According to LDA, TaTiC (Cm) has a density of states within about 0.2 eV of the Fermi energy of 0.791 states/eV per atom.
At the rVV10 level, Ta<sub>4</sub>WCr (P4/mmm) shows a density of states within about 0.4 eV of the Fermi energy of 1.016 states/eV per atom.
According to HISS, TaNi<sub>2</sub> (P6/mmm) (on the lattice of MoNi2) has a density of states within about 0.2 eV of the Fermi energy of 0.658 states/eV per atom, a spin polarization around the Fermi energy of -15.17 % and a highest spin magnetic moment among all atomic sites of 0.299 μ_B.
According to r2SCAN, ordered Hf<sub>0.5</sub>Ti<sub>0.5</sub>GeC<sub>2</sub> (P3m1) has a computed electronic band gap of 1.50 eV.
At the PBEsol level, Na<sub>2</sub>HgSiSeTe<sub>3</sub> (Cm) shows a mean separation ⟨d⟩ between sodium and its 4 closest neighbors of 3.101 Å.
At the PBEsol level, Ta<sub>2</sub>Mo (P-3m1) shows a ρ(300 K) of 12.9 uOhm cm.
According to HSE06, In<sub>3</sub>GaAl<sub>2</sub>N<sub>6</sub> (P3m1) (+1.2% biaxial strain in the (0001) plane) has a lowest optical-branch frequency at the BZ center (negative for an imaginary mode) of 58.69 cm^-1.
According to r2SCAN, In<sub>5</sub>NP<sub>4</sub> (R3m) (-1.5% uniaxial strain along [0001]) has a V/N of 23.5 Å³ per atom.
According to PET-OMat-S (machine-learned potential), BaCa<sub>2</sub>FeO<sub>5</sub> (Immm) has a V/N of 14.0 Å³ per atom.
At the PBEsol level, LiSc<sub>2</sub>TaO<sub>6</sub> (P2<sub>1</sub>/c) shows a shear modulus (VRH average) of 61.57 GPa, an E<sub>VRH</sub> of 156.3 GPa, a Poisson's ratio from the Hill-averaged bulk and shear moduli of 0.269, an aggregate compressional wave velocity V<sub>P</sub> of 5.850 km s⁻¹ and a polycrystalline transverse sound velocity of 3.288 km s⁻¹.
At the PBEsol level, Nb2S5 (C2/c) shows a bulk elastic modulus of 55 GPa.
According to MACE-MPA-0 (machine-learned potential), Ga<sub>5</sub>AlP<sub>4</sub>Sb<sub>2</sub> (Pmm2) (-1.5% biaxial strain in the (001) plane) has a V/N of 23.1 Å³ per atom.